DFT results

DFT-r2SCAN predicts that an O atom (bonded to 3 Ga; 3.96 Å from the defect) at an O vacancy (charge 0; the missing O was bonded to 1 In and 2 Zn; nearest metals Zn at 1.9 Å, In at 1.9 Å, Zn at 2.3 Å, Ga at 2.8 Å and Ga at 3.0 Å) in InGaZnO4 in the amorphous state (remark: not checked against measurements; a learned potential made the glass; with the core hole its sign may differ) has an initial-state O 1s core-level binding energy shift relative to the O average in the defect-free film of 0.89 eV and an initial-state O 1s core-level binding energy shift relative to the same atom in the defect-free structure of -0.01 eV.
DFT-PBEsol predicts that the Σ99 (557)[1-10] symmetric tilt grain boundary in diamond-cubic Si (remark: not checked against measurements; a lower structure may exist; may depend on the cell's size) has a work of separation of the interface of 2.60 J m-2.